Computed values

Crystal & System & Method & Remark & Result \\
\hline
clean Si$_{0.5}$Ge$_{0.5}$(100)-p(2×2) with buckled dimers & Sn atom (in C6H18N3Sn; bonded to 3 N, and to Ge of the surface) of reacted Sn(NMe2)4 (split into C6H18N3Sn (on Ge and Si) and C2H6N (on Si)), adsorbate coverage of 0.82 per nm² & PBEsol ΔSCF on r²SCAN+rVV10 geometries & not checked against measurements; one random arrangement of the alloy; other products may be lower & ΔBE of Sn 3d5/2 vs. 4-fold N-coordinated Sn in gas-phase Sn(N(CH3)2)4 -0.30 eV \\
amorphous InGaZnO4 with 6.9 OH per nm² & Sn atom (in Br2HOSn; bonded to O and 2 Br, and to 3 O of the surface) of the adsorbed product of the step O-SnBr3* + H2O → O-SnBr2(OH)* + HBr (earlier: SnBr4 binds at O-H and loses Br as HBr), coverage 0.86 per nm² & HSE06 ΔSCF on r²SCAN+rVV10 geometries & not checked against measurements; one small patch, and a learned potential made the glass; the surface is metastable, as it has a lower form; the product may have lower forms & tin 3d5/2 core-electron binding energy shift (ΔCEBE) from Sn bonded to 4 Br in gaseous SnBr$_4$ -2.60 eV \\
surface-hydroxylated m-HfO$_2$($\bar{1}$11) (2.3 OH_t and 2.3 OH_br per nm²) & Sn atom (in C4H12N2Sn; bonded to 2 N, and to 2 O of the surface) of the adsorbed product of the step O-H* + O-Sn(NMe2)3* → (O)2Sn(NMe2)2* + HNMe2 (earlier: Sn(NMe2)4 binds at O-H and loses NMe2 as HNMe2), adsorbate coverage of 0.76 per nm² & PBEsol ΔSCF on r²SCAN+rVV10 geometries & not checked against measurements; the product may have lower forms & ΔBE of Sn 3d5/2 vs. 4-fold N-coordinated Sn in gas-phase Sn(N(CH3)2)4 0.28 eV \\